Relaxed structures from a DFT study of interstitial Pd in Ge4Se3S (P-1)

They can include metastable forms and reference structures, such as a clean host or a free molecule. Learned potentials proposed many of the starting structures, and made any amorphous part.

A periodic cell (Ge32PdS8Se24, charge +4), relaxed in r2SCAN+rVV10:
65
Lattice="-11.7588 0.0165 -0.0215 3.5389 -2.9523 -10.8487 -3.7098 -11.5476 0.0072" pbc="T T T"
Ge -4.857 -4.546 -10.271
Ge -6.983 -7.719 -9.678
Ge -11.775 -13.455 -9.469
Ge -6.033 -13.458 -9.456
Ge -3.474 -10.533 -9.484
Ge -1.074 -7.703 -9.485
Se -7.223 -5.152 -9.495
Ge -9.311 -10.755 -9.374
Ge 1.357 -4.863 -9.447
Se -1.149 -5.175 -9.272
Se -2.514 -13.867 -9.244
Se -0.082 -10.968 -9.206
Se -5.993 -10.896 -9.233
Se -9.443 -8.189 -9.249
Se -3.559 -8.005 -9.211
Se -8.522 -13.894 -8.956
S -3.947 -5.145 -7.267
S -3.023 -10.936 -7.114
Se -6.505 -7.865 -7.132
S -9.982 -5.229 -7.093
Se -0.667 -8.028 -6.999
Ge -7.596 -4.858 -7.007
Se -1.781 -2.232 -7.017
S -8.736 -10.792 -6.892
Se -7.737 -2.303 -6.932
Ge -2.989 -13.334 -6.783
Ge -1.649 -4.773 -6.763
Ge -0.652 -10.567 -6.731
Ge -6.335 -10.375 -6.74
Ge -9.9 -7.629 -6.736
Ge -4.033 -7.481 -6.683
Pd -5.372 -3.329 -6.637
Ge -8.541 -12.723 -5.656
Ge -8.93 -1.385 -4.568
Ge -11.27 -4.042 -4.262
Ge -4.368 -9.698 -4.199
Ge -1.996 -7.001 -4.184
Ge -7.954 -6.844 -4.166
Ge -5.203 -4.069 -4.236
Ge -10.284 -9.51 -4.12
Se -4.305 -12.281 -3.87
Se -10.223 -12.129 -3.89
Se -11.234 -6.56 -3.866
Se -5.345 -6.477 -3.929
S -8.856 -3.699 -3.933
Ge -2.952 -1.253 -3.912
S -1.989 -9.415 -3.805
S -7.883 -9.24 -3.806
S -2.931 -3.589 -3.768
Se -5.928 -3.571 -1.898
Se -4.91 -9.313 -1.697
Se -2.414 -6.504 -1.663
Se -11.766 -3.635 -1.726
Se -9.446 -0.678 -1.739
Se -10.79 -9.378 -1.616
Se -8.319 -6.438 -1.649
Ge -8.452 -3.91 -1.565
Se -3.559 -0.623 -1.636
Ge -13.328 -9.675 -1.445
Ge -7.419 -9.556 -1.448
Ge -4.915 -6.798 -1.356
Ge -6.023 -1.089 -1.404
Ge -10.836 -6.829 -1.332
Ge -2.479 -4.015 -1.29
Ge -0.155 -1.151 -1.274

A periodic cell (Ge32PdS8Se24, charge +4, atomic moments summing to 1.5 μB), relaxed in r2SCAN+rVV10 with forces of up to 0.14 eV/Å left:
65
Lattice="-11.7588 0.0165 -0.0215 3.5389 -2.9523 -10.8487 -3.7098 -11.5476 0.0072" pbc="T T T"
Ge -0.345 -13.308 -10.359
Ge -9.711 -10.119 -10.295
Ge -6.947 -7.643 -9.52
Ge -1.152 -7.617 -9.471
Ge -5.823 -13.409 -9.404
Ge -4.492 -4.785 -9.378
Ge 1.356 -4.804 -9.443
Se -2.55 -13.806 -9.278
Se -0.307 -10.758 -9.282
Ge -3.506 -10.579 -9.326
Se -3.628 -8.038 -9.16
Se -9.479 -7.912 -9.243
Se -6.981 -5.106 -9.202
Se -1.166 -5.114 -9.186
Se -6.016 -10.93 -9.111
Pd -10.116 -12.297 -9.005
Se -8.226 -13.883 -8.838
S -9.9 -5.107 -7.076
Se -7.559 -2.105 -7.106
S -8.938 -10.99 -7.014
Se -6.583 -7.984 -6.995
S -4.058 -5.202 -7.018
S -3.004 -10.944 -6.947
Se -0.641 -7.96 -6.921
Se -1.602 -2.241 -6.942
Ge -12.359 -10.519 -6.695
Ge -4.074 -7.593 -6.695
Ge -1.667 -4.783 -6.692
Ge -7.526 -4.654 -6.745
Ge 0.929 -1.827 -6.703
Ge -6.625 -10.552 -6.645
Ge -9.835 -7.516 -6.643
Ge -8.979 -13.185 -6.089
Ge -1.809 -7.14 -4.569
Ge -4.2 -9.91 -4.377
Ge -10.234 -9.68 -4.071
Ge -7.924 -6.897 -4.076
Ge -11.299 -3.96 -4.102
Ge -5.397 -4.002 -4.081
Ge -3.054 -1.264 -4.121
Ge -9.026 -1.15 -4.06
S -1.833 -9.521 -3.947
Se -4.244 -12.397 -3.773
Se -10.218 -12.238 -3.761
S -7.862 -9.31 -3.767
Se -11.185 -6.54 -3.838
Se -5.384 -6.533 -3.804
S -8.922 -3.557 -3.756
S -3.018 -3.649 -3.732
Se -4.895 -9.328 -1.713
Se -3.519 -0.697 -1.664
Ge -13.257 -9.716 -1.582
Se -10.752 -9.378 -1.555
Se -8.379 -6.457 -1.559
Se -2.519 -6.469 -1.646
Se -11.828 -3.605 -1.583
Se -5.96 -3.612 -1.607
Se -9.376 -0.698 -1.557
Ge -7.424 -9.715 -1.413
Ge -8.49 -3.898 -1.38
Ge -10.855 -6.869 -1.334
Ge -5.03 -6.798 -1.297
Ge -2.603 -3.898 -1.335
Ge -0.093 -1.116 -1.279
Ge -5.988 -1.092 -1.238

A periodic cell (Ge32PdS8Se24), relaxed in r2SCAN+rVV10:
65
Lattice="-11.7588 0.0165 -0.0215 3.5389 -2.9523 -10.8487 -3.7098 -11.5476 0.0072" pbc="T T T"
Ge -11.746 -13.439 -9.509
Ge -5.877 -13.427 -9.542
Ge -6.902 -7.733 -9.498
Ge -1.052 -7.671 -9.54
Ge -9.365 -10.614 -9.412
Ge -3.51 -10.517 -9.446
Se -3.581 -7.939 -9.357
Ge -4.455 -4.804 -9.4
Ge 1.378 -4.791 -9.43
Se -6.069 -10.902 -9.34
Se -8.361 -13.793 -9.249
Se -2.478 -13.797 -9.155
Se -9.421 -8.059 -9.246
Se -6.985 -5.194 -9.241
Se -1.129 -5.147 -9.202
Se -0.175 -10.951 -9.131
S -8.9 -10.934 -7.083
S -3.586 -10.441 -7.091
S -9.901 -5.17 -7.091
S -4.083 -5.113 -7.068
Se -6.431 -8.056 -7.001
Se -0.604 -8.052 -7.022
Se -7.562 -2.276 -7.03
Se -1.687 -2.215 -7.021
Ge -8.766 -13.313 -6.768
Ge -6.252 -10.603 -6.796
Ge -3.889 -7.721 -6.812
Ge -9.86 -7.581 -6.769
Ge -7.5 -4.806 -6.772
Ge -1.745 -4.754 -6.714
Ge -11.977 -10.553 -6.644
Ge 0.861 -2.171 -6.641
Pd -2.261 -11.552 -5.565
Ge -10.212 -9.741 -4.223
Ge -7.872 -6.964 -4.218
Ge -2.077 -6.906 -4.158
Ge -5.396 -4.001 -4.213
Ge -3.103 -1.185 -4.22
Ge 0.402 -3.927 -4.117
Ge -4.483 -9.675 -4.008
Ge -8.912 -1.19 -3.999
Se -10.185 -12.281 -3.856
Se -11.306 -6.453 -3.891
Se -4.327 -12.227 -3.767
S -7.836 -9.362 -3.807
S -2.061 -9.343 -3.786
Se -5.368 -6.531 -3.832
S -3.019 -3.597 -3.826
S -8.949 -3.537 -3.819
Se -10.803 -9.327 -1.727
Se -8.353 -6.455 -1.709
Se -5.942 -3.59 -1.709
Se -3.542 -0.696 -1.676
Se -2.474 -6.451 -1.618
Se -11.856 -3.562 -1.638
Se -9.419 -0.654 -1.609
Se -4.949 -9.32 -1.536
Ge -7.472 -9.71 -1.417
Ge -13.297 -9.645 -1.437
Ge -10.861 -6.805 -1.392
Ge -8.45 -3.944 -1.414
Ge -2.622 -3.92 -1.427
Ge -4.987 -6.773 -1.305
Ge -6.012 -1.086 -1.315
Ge -0.164 -1.071 -1.256

A periodic cell (Ge32PdS8Se24, charge +1, atomic moments summing to 0.7 μB), relaxed in r2SCAN+rVV10 with forces of up to 0.12 eV/Å left:
65
Lattice="-11.7588 0.0165 -0.0215 3.5389 -2.9523 -10.8487 -3.7098 -11.5476 0.0072" pbc="T T T"
Pd 0.184 -8.732 -10.588
Ge -11.743 -13.481 -9.568
Ge -5.861 -13.429 -9.559
Ge -6.942 -7.638 -9.594
Ge -4.55 -4.77 -9.481
Ge -9.221 -10.626 -9.375
Ge -3.369 -10.561 -9.415
Ge 1.355 -4.868 -9.388
Se -2.484 -13.879 -9.207
Se -8.367 -13.786 -9.245
Se -5.883 -10.901 -9.227
Ge -1.265 -7.535 -9.208
Se -7.067 -5.121 -9.247
Se 0.009 -10.95 -9.109
Se -9.417 -8.084 -9.143
Se -3.626 -8.022 -9.12
Se -1.205 -5.113 -9.118
Se -6.575 -7.976 -7.054
S -4.156 -5.081 -7.061
Se -7.588 -2.216 -7.07
S -8.778 -10.955 -7.026
S -2.949 -10.969 -7.042
S -9.939 -5.155 -7.042
Se -1.752 -2.176 -7.026
Se -0.619 -8.026 -6.85
Ge -6.409 -10.524 -6.717
Ge -7.543 -4.746 -6.737
Ge -5.058 -1.823 -6.735
Ge 0.786 -1.834 -6.702
Ge -12.353 -10.6 -6.622
Ge -9.807 -7.538 -6.613
Ge -4.135 -7.459 -6.56
Ge -1.803 -4.677 -6.608
Ge -1.851 -7.113 -4.53
Ge -5.504 -3.912 -4.169
Ge -3.144 -1.137 -4.156
Ge -4.33 -9.78 -4.136
Ge -10.224 -9.699 -4.098
Ge -7.943 -6.893 -4.113
Ge 0.424 -3.97 -4.12
Ge -9.032 -1.123 -4.131
S -1.922 -9.472 -3.862
Se -11.177 -6.499 -3.89
Se -5.408 -6.47 -3.933
S -3.12 -3.545 -3.856
Se -4.323 -12.314 -3.829
Se -10.217 -12.243 -3.848
S -7.84 -9.306 -3.782
S -8.964 -3.543 -3.825
Se -2.371 -6.541 -1.943
Se -6.004 -3.556 -1.666
Se -3.562 -0.689 -1.654
Se -4.844 -9.369 -1.64
Se -10.764 -9.333 -1.627
Se -8.325 -6.417 -1.625
Se -11.861 -3.596 -1.635
Se -9.447 -0.669 -1.639
Ge -13.298 -9.651 -1.472
Ge -2.608 -4.019 -1.489
Ge -8.515 -3.881 -1.452
Ge -7.376 -9.7 -1.418
Ge -10.857 -6.803 -1.358
Ge -4.936 -6.837 -1.434
Ge -6.072 -1.033 -1.369
Ge -0.188 -1.07 -1.328

A periodic cell (Ge32PdS8Se24, charge +3, atomic moments summing to 0.7 μB), relaxed in r2SCAN+rVV10 with forces of up to 0.14 eV/Å left:
65
Lattice="-11.7588 0.0165 -0.0215 3.5389 -2.9523 -10.8487 -3.7098 -11.5476 0.0072" pbc="T T T"
Ge -4.854 -4.563 -10.222
Ge -6.975 -7.702 -9.646
Ge -11.774 -13.454 -9.477
Ge -3.478 -10.554 -9.492
Ge -1.087 -7.706 -9.519
Ge 1.341 -4.869 -9.471
Ge -6.019 -13.469 -9.447
Ge -9.302 -10.727 -9.366
Se -7.215 -5.15 -9.442
Se -2.516 -13.866 -9.258
Se -9.441 -8.163 -9.262
Se -1.171 -5.173 -9.29
Se -0.075 -10.961 -9.214
Se -5.994 -10.91 -9.23
Se -3.57 -8.028 -9.22
Se -8.515 -13.891 -8.951
S -3.959 -5.16 -7.264
S -3.012 -10.94 -7.118
Se -6.503 -7.89 -7.108
S -10.031 -5.221 -7.12
Se -0.678 -8.041 -7.023
Se -1.765 -2.241 -7.011
S -8.754 -10.753 -6.901
Ge -7.62 -4.859 -6.926
Se -7.734 -2.309 -6.941
Ge -2.97 -13.34 -6.801
Ge -9.922 -7.609 -6.756
Ge -1.65 -4.788 -6.78
Ge -0.643 -10.572 -6.747
Ge -6.341 -10.385 -6.744
Ge -4.028 -7.498 -6.702
Pd -5.339 -3.317 -6.65
Ge -8.539 -12.705 -5.673
Ge -8.919 -1.386 -4.588
Ge -11.281 -4.032 -4.262
Ge -4.359 -9.704 -4.188
Ge -1.996 -6.997 -4.187
Ge -7.949 -6.865 -4.18
Ge -5.204 -4.062 -4.247
Ge -10.287 -9.539 -4.12
Se -4.277 -12.272 -3.854
Se -10.214 -12.142 -3.873
Se -11.238 -6.548 -3.865
Se -5.35 -6.478 -3.93
S -8.862 -3.702 -3.936
Ge -2.947 -1.209 -3.91
S -1.982 -9.409 -3.802
S -7.882 -9.264 -3.803
S -2.939 -3.565 -3.772
Se -5.93 -3.571 -1.897
Se -4.909 -9.309 -1.693
Se -2.421 -6.494 -1.673
Se -8.328 -6.442 -1.66
Se -11.761 -3.63 -1.726
Se -9.43 -0.683 -1.726
Se -10.789 -9.376 -1.615
Ge -8.455 -3.913 -1.565
Se -3.557 -0.623 -1.606
Ge -13.324 -9.683 -1.442
Ge -7.42 -9.565 -1.438
Ge -4.922 -6.792 -1.358
Ge -6.018 -1.094 -1.37
Ge -10.841 -6.828 -1.334
Ge -2.48 -3.999 -1.306
Ge -0.138 -1.143 -1.264

A periodic cell (Ge32PdS8Se24, charge +3, atomic moments summing to 2.2 μB), relaxed in r2SCAN+rVV10 with forces of up to 0.10 eV/Å left:
65
Lattice="-11.7588 0.0165 -0.0215 3.5389 -2.9523 -10.8487 -3.7098 -11.5476 0.0072" pbc="T T T"
Pd 0.168 -8.745 -10.614
Ge -11.773 -13.478 -9.598
Ge -6.961 -7.621 -9.587
Ge -5.889 -13.424 -9.524
Ge -3.392 -10.581 -9.395
Ge 1.333 -4.856 -9.401
Ge -4.565 -4.759 -9.447
Ge -9.192 -10.658 -9.341
Se -7.091 -5.109 -9.257
Se -2.508 -13.86 -9.243
Se -8.395 -13.777 -9.221
Se -5.907 -10.897 -9.191
Se 0.017 -10.916 -9.152
Se -9.461 -8.101 -9.196
Se -3.657 -8.017 -9.15
Ge -1.3 -7.51 -9.235
Se -1.232 -5.09 -9.129
S -9.965 -5.142 -7.056
Se -7.624 -2.189 -7.086
S -2.959 -10.973 -7.028
S -8.803 -10.94 -6.994
Se -6.582 -7.962 -7.05
S -4.175 -5.088 -7.042
Se -1.763 -2.185 -7
Se -0.634 -8.027 -6.88
Ge -6.43 -10.515 -6.683
Ge -9.841 -7.538 -6.668
Ge -7.573 -4.733 -6.741
Ge 0.783 -1.852 -6.732
Ge -5.094 -1.819 -6.714
Ge -12.361 -10.6 -6.641
Ge -4.125 -7.477 -6.636
Ge -1.806 -4.687 -6.622
Ge -1.81 -7.121 -4.582
Ge -4.306 -9.796 -4.196
Ge -11.291 -3.974 -4.177
Ge -10.226 -9.705 -4.101
Ge -7.956 -6.883 -4.065
Ge -5.52 -3.865 -4.095
Ge -9.002 -1.146 -4.144
Ge -3.142 -1.109 -4.109
S -1.903 -9.477 -3.888
Se -11.135 -6.519 -3.893
Se -5.412 -6.433 -3.871
Se -10.197 -12.254 -3.819
Se -4.319 -12.312 -3.824
S -7.848 -9.301 -3.787
S -8.933 -3.558 -3.783
S -3.122 -3.529 -3.813
Se -2.296 -6.571 -1.97
Se -4.846 -9.355 -1.675
Se -11.854 -3.592 -1.652
Se -9.437 -0.673 -1.651
Se -10.757 -9.352 -1.606
Se -8.295 -6.439 -1.574
Se -5.99 -3.552 -1.592
Se -3.556 -0.674 -1.619
Ge -13.286 -9.666 -1.5
Ge -4.799 -6.893 -1.509
Ge -2.555 -4.053 -1.529
Ge -7.394 -9.675 -1.417
Ge -8.487 -3.898 -1.405
Ge -10.824 -6.828 -1.348
Ge -0.168 -1.067 -1.329
Ge -6.066 -1.022 -1.329

A periodic cell (Ge32PdS8Se24, charge +2), relaxed in r2SCAN+rVV10 with forces of up to 0.14 eV/Å left:
65
Lattice="-11.7588 0.0165 -0.0215 3.5389 -2.9523 -10.8487 -3.7098 -11.5476 0.0072" pbc="T T T"
Ge -5.902 -13.425 -9.604
Ge -4.642 -4.754 -9.565
Ge -11.7 -13.488 -9.54
Ge -6.889 -7.689 -9.515
Ge -1.056 -7.724 -9.497
Ge -9.226 -10.592 -9.426
Ge -3.409 -10.598 -9.447
Ge 1.356 -4.826 -9.427
Se -8.411 -13.741 -9.299
Se -7.126 -5.168 -9.266
Se -2.464 -13.84 -9.243
Se 0 -10.978 -9.237
Se -5.92 -10.922 -9.197
Se -9.374 -8.046 -9.241
Se -1.21 -5.178 -9.208
Se -3.537 -8.053 -9.123
S -2.911 -10.991 -7.082
S -8.878 -10.897 -7.061
S -9.998 -5.175 -7.093
S -4.306 -4.703 -7.14
Se -0.56 -8.061 -7.024
Se -6.428 -8.038 -6.968
Se -7.596 -2.258 -7.03
Se -1.692 -2.22 -7.046
Ge -1.94 -4.645 -6.937
Ge -12.261 -10.582 -6.781
Ge -9.836 -7.592 -6.776
Ge -7.588 -4.791 -6.758
Ge 0.86 -1.858 -6.767
Ge -6.52 -10.577 -6.678
Ge -5.07 -1.831 -6.74
Ge -3.906 -8.084 -6.6
Pd -3.32 -5.98 -5.404
Ge -7.802 -7.039 -4.35
Ge -10.171 -9.792 -4.205
Ge 0.379 -3.951 -4.155
Ge -8.99 -1.184 -4.215
Ge -6.873 -12.638 -4.098
Ge -4.342 -9.692 -4.071
Ge -5.537 -3.871 -4.036
Se -10.177 -12.327 -3.851
Se -4.331 -12.21 -3.846
S -7.77 -9.43 -3.84
Ge -1.89 -7.011 -3.817
Se -11.267 -6.515 -3.846
Se -5.308 -6.441 -3.786
S -8.996 -3.595 -3.849
S -1.934 -9.319 -3.736
S -3.137 -3.518 -3.745
Se -8.263 -6.491 -1.779
Se -10.679 -9.39 -1.68
Se -11.89 -3.544 -1.691
Se -9.422 -0.697 -1.692
Se -4.867 -9.348 -1.611
Se -6.051 -3.575 -1.578
Se -3.579 -0.671 -1.6
Se -2.429 -6.423 -1.504
Ge -8.559 -3.985 -1.475
Ge -7.412 -9.675 -1.429
Ge -2.63 -3.837 -1.382
Ge -13.186 -9.74 -1.338
Ge -10.719 -6.885 -1.322
Ge -6.096 -1.028 -1.336
Ge -0.171 -1.031 -1.344
Ge -4.923 -6.858 -1.216

A periodic cell (Ge32PdS8Se24, charge +2), relaxed in r2SCAN+rVV10 with forces of up to 0.11 eV/Å left:
65
Lattice="-11.7588 0.0165 -0.0215 3.5389 -2.9523 -10.8487 -3.7098 -11.5476 0.0072" pbc="T T T"
Pd -8.165 -11.575 -10.638
Ge -1.129 -7.626 -9.583
Ge -11.673 -13.446 -9.517
Ge -6.943 -7.719 -9.508
Ge -4.538 -4.804 -9.509
Ge -5.768 -13.466 -9.431
Ge -3.412 -10.544 -9.429
Ge 1.371 -4.796 -9.442
Se -2.413 -13.808 -9.215
Se -9.497 -8.011 -9.202
Se -3.62 -8.015 -9.235
Se -7.05 -5.185 -9.227
Se -1.163 -5.105 -9.226
Se -8.289 -13.758 -9.122
Se -5.91 -10.933 -9.112
Se -0.088 -10.911 -9.148
Ge -9.492 -10.411 -9.095
S -9.976 -5.121 -7.062
S -4.08 -5.108 -7.132
S -2.985 -10.921 -7.035
Se -6.537 -7.981 -7.003
Se -0.696 -7.954 -7.036
Se -7.577 -2.233 -7.017
Se -1.641 -2.24 -6.97
S -8.845 -10.914 -6.871
Ge -2.848 -13.348 -6.689
Ge -9.968 -7.497 -6.666
Ge -4.013 -7.515 -6.734
Ge -7.573 -4.784 -6.717
Ge -1.686 -4.783 -6.731
Ge -6.381 -10.492 -6.599
Ge -0.668 -10.463 -6.604
Ge -5.1 -1.855 -6.579
Ge -10 -9.926 -4.608
Ge -7.928 -6.944 -4.17
Ge -2.124 -6.908 -4.156
Ge -8.971 -1.178 -4.158
Ge -4.389 -9.728 -4.105
Ge 0.427 -3.957 -4.133
Ge -5.474 -3.917 -4.104
Ge -3.115 -1.116 -4.074
Se -10.14 -12.38 -3.87
S -7.746 -9.364 -3.859
S -1.99 -9.327 -3.862
Se -11.348 -6.509 -3.866
Se -5.443 -6.475 -3.858
Se -4.304 -12.263 -3.791
S -8.941 -3.588 -3.8
S -3.093 -3.529 -3.789
Se -10.668 -9.502 -1.908
Se -2.519 -6.432 -1.659
Se -11.865 -3.614 -1.677
Se -4.864 -9.33 -1.623
Se -8.395 -6.481 -1.614
Se -6.003 -3.587 -1.616
Se -9.397 -0.698 -1.642
Se -3.527 -0.672 -1.588
Ge -13.276 -9.728 -1.535
Ge -10.809 -7.012 -1.493
Ge -7.406 -9.688 -1.434
Ge -5.005 -6.8 -1.361
Ge -8.531 -3.913 -1.423
Ge -2.64 -3.914 -1.438
Ge -0.145 -1.102 -1.305
Ge -6.035 -1.026 -1.318

A periodic cell (Ge32PdS8Se24, charge +1, atomic moments summing to 0.7 μB), relaxed in r2SCAN+rVV10 with forces of up to 0.20 eV/Å left:
65
Lattice="-11.7588 0.0165 -0.0215 3.5389 -2.9523 -10.8487 -3.7098 -11.5476 0.0072" pbc="T T T"
Pd -3.311 -5.87 -10.578
Ge -11.754 -13.403 -9.57
Ge -5.838 -13.503 -9.511
Ge -6.876 -7.677 -9.518
Ge -0.997 -7.721 -9.478
Ge -9.281 -10.568 -9.44
Ge -3.412 -10.63 -9.442
Ge 1.402 -4.804 -9.41
Se -8.374 -13.792 -9.162
Se -2.485 -13.824 -9.206
Se -5.937 -10.968 -9.215
Se -0.048 -10.898 -9.202
Se -9.367 -8.04 -9.209
Se -3.5 -8.063 -9.099
Se -1.098 -5.181 -9.1
Se -7.07 -5.137 -9.141
Ge -4.686 -4.67 -9.115
S -2.949 -10.925 -7.069
S -8.848 -10.908 -7.044
Se -6.501 -8.034 -7.007
Se -0.571 -8.037 -6.985
S -9.944 -5.129 -7.036
Se -7.638 -2.183 -7.035
Se -1.72 -2.235 -7.007
S -4.051 -5.139 -6.865
Ge -2.9 -13.325 -6.7
Ge -12.312 -10.554 -6.722
Ge -6.449 -10.58 -6.706
Ge -9.836 -7.558 -6.691
Ge -8.855 -13.285 -6.638
Ge -4.019 -7.619 -6.553
Ge -7.614 -4.693 -6.612
Ge -1.595 -4.739 -6.58
Ge -5.229 -4.15 -4.57
Ge -9.04 -1.14 -4.162
Ge -10.238 -9.733 -4.146
Ge -4.352 -9.728 -4.111
Ge -7.881 -6.984 -4.134
Ge -1.997 -6.939 -4.082
Ge 0.415 -3.959 -4.099
Ge -3.098 -1.191 -4.146
Se -10.221 -12.272 -3.885
Se -5.337 -6.625 -3.888
S -8.961 -3.552 -3.878
S -2.939 -3.618 -3.872
Se -4.304 -12.274 -3.836
S -7.845 -9.392 -3.791
S -1.97 -9.353 -3.778
Se -11.246 -6.485 -3.818
Se -5.885 -3.688 -1.966
Se -10.753 -9.389 -1.653
Se -9.458 -0.663 -1.667
Se -4.885 -9.375 -1.623
Se -8.294 -6.486 -1.628
Se -2.448 -6.454 -1.604
Se -11.829 -3.562 -1.63
Se -3.551 -0.736 -1.629
Ge -8.448 -3.943 -1.495
Ge -2.615 -3.919 -1.454
Ge -13.28 -9.686 -1.436
Ge -7.406 -9.732 -1.416
Ge -6.029 -1.181 -1.438
Ge -10.802 -6.863 -1.32
Ge -4.951 -6.822 -1.344
Ge -0.189 -1.053 -1.337

A periodic cell (Ge32PdS8Se24, charge +1, atomic moments summing to 0.7 μB), relaxed in r2SCAN+rVV10 with forces of up to 0.10 eV/Å left:
65
Lattice="-11.7588 0.0165 -0.0215 3.5389 -2.9523 -10.8487 -3.7098 -11.5476 0.0072" pbc="T T T"
Ge -11.769 -13.437 -9.525
Ge -5.869 -13.43 -9.53
Ge -6.884 -7.738 -9.511
Ge -1.048 -7.693 -9.537
Ge -9.378 -10.604 -9.429
Ge -3.518 -10.536 -9.413
Ge -4.444 -4.805 -9.4
Ge 1.376 -4.809 -9.429
Se -8.349 -13.798 -9.252
Se -6.081 -10.909 -9.323
Se -9.413 -8.048 -9.265
Se -3.574 -7.959 -9.337
Se -6.97 -5.201 -9.258
Se -1.123 -5.17 -9.192
Se -2.493 -13.808 -9.134
Se -0.195 -10.944 -9.131
S -8.965 -10.933 -7.092
S -3.588 -10.454 -7.05
S -9.883 -5.185 -7.097
S -4.077 -5.114 -7.066
Se -7.563 -2.288 -7.055
Se -6.433 -8.055 -7.007
Se -0.58 -8.066 -7.009
Se -1.679 -2.233 -7.001
Ge -8.785 -13.312 -6.778
Ge -6.273 -10.595 -6.782
Ge -3.894 -7.704 -6.795
Ge -9.827 -7.591 -6.786
Ge -7.483 -4.814 -6.789
Ge -12.007 -10.537 -6.674
Ge -1.739 -4.774 -6.699
Ge 0.847 -2.172 -6.634
Pd -2.252 -11.571 -5.519
Ge -3.078 -1.208 -4.263
Ge -10.24 -9.735 -4.208
Ge -7.878 -6.957 -4.232
Ge -2.07 -6.895 -4.162
Ge -5.388 -4.004 -4.226
Ge 0.421 -3.904 -4.116
Ge -4.489 -9.658 -3.999
Se -10.19 -12.281 -3.853
Se -11.296 -6.422 -3.901
Ge -8.905 -1.173 -3.946
Se -4.3 -12.212 -3.764
S -7.87 -9.363 -3.829
S -2.069 -9.337 -3.782
Se -5.367 -6.537 -3.842
S -3.007 -3.616 -3.829
S -8.936 -3.505 -3.814
Se -10.813 -9.308 -1.731
Se -8.35 -6.445 -1.719
Se -11.85 -3.558 -1.653
Se -5.926 -3.589 -1.712
Se -3.528 -0.69 -1.714
Se -2.489 -6.453 -1.629
Se -9.417 -0.642 -1.585
Se -4.971 -9.321 -1.535
Ge -7.493 -9.713 -1.437
Ge -13.303 -9.623 -1.424
Ge -10.857 -6.776 -1.395
Ge -8.431 -3.937 -1.405
Ge -2.621 -3.921 -1.431
Ge -5.004 -6.772 -1.319
Ge -5.989 -1.09 -1.32
Ge -0.161 -1.079 -1.237

A periodic cell (Ge32PdS8Se24), relaxed in r2SCAN+rVV10 with forces of up to 0.17 eV/Å left:
65
Lattice="-11.7588 0.0165 -0.0215 3.5389 -2.9523 -10.8487 -3.7098 -11.5476 0.0072" pbc="T T T"
Pd -0.795 -3.102 -10.484
Ge -11.704 -13.48 -9.567
Ge -6.931 -7.672 -9.559
Ge -9.302 -10.596 -9.451
Ge -1.049 -7.786 -9.501
Ge -6.088 -13.293 -9.397
Ge -3.472 -10.655 -9.381
Ge 1.419 -4.896 -9.375
Ge -4.477 -4.765 -9.416
Se -9.428 -8.056 -9.255
Se -0.063 -10.969 -9.237
Se -3.554 -8.12 -9.197
Se -6.991 -5.142 -9.222
Se -2.42 -13.913 -9.082
Se -8.461 -13.798 -9.075
Se -6.012 -10.854 -9.072
Se -1.086 -5.268 -9.063
S -2.962 -10.976 -7.02
S -8.965 -10.855 -7.03
Se -0.6 -8.086 -7.009
Se -6.529 -7.939 -7.018
S -9.881 -5.227 -7.026
S -4.061 -5.189 -7.035
Se -7.687 -2.231 -7.034
Se -1.732 -2.25 -6.918
Ge -12.317 -10.603 -6.747
Ge -9.834 -7.636 -6.736
Ge -3.998 -7.593 -6.689
Ge -7.52 -4.788 -6.709
Ge -1.702 -4.8 -6.577
Ge 0.812 -1.815 -6.573
Ge -8.966 -13.227 -6.47
Ge -6.618 -10.435 -6.535
Ge -2.938 -1.359 -4.565
Ge -10.261 -9.732 -4.206
Ge -7.915 -6.95 -4.197
Ge -4.354 -9.768 -4.092
Ge -2.026 -6.966 -4.111
Ge -11.292 -3.989 -4.117
Ge -5.413 -4.035 -4.119
Ge -9.019 -1.158 -4.143
Se -10.2 -12.29 -3.973
S -7.887 -9.349 -3.956
Se -4.215 -12.319 -3.886
S -3.005 -3.713 -3.882
S -1.973 -9.375 -3.776
Se -5.386 -6.574 -3.837
Se -11.265 -6.528 -3.832
S -8.919 -3.576 -3.791
Se -3.509 -0.743 -1.994
Se -10.73 -9.401 -1.654
Se -8.327 -6.499 -1.665
Se -4.867 -9.431 -1.604
Se -2.472 -6.479 -1.625
Se -11.844 -3.596 -1.645
Se -5.902 -3.635 -1.63
Se -9.424 -0.69 -1.64
Ge -7.425 -9.817 -1.454
Ge -2.617 -3.92 -1.468
Ge -13.258 -9.71 -1.424
Ge -8.432 -3.97 -1.425
Ge -6.001 -1.076 -1.382
Ge -0.196 -1.078 -1.36
Ge -10.813 -6.876 -1.34
Ge -4.969 -6.893 -1.32
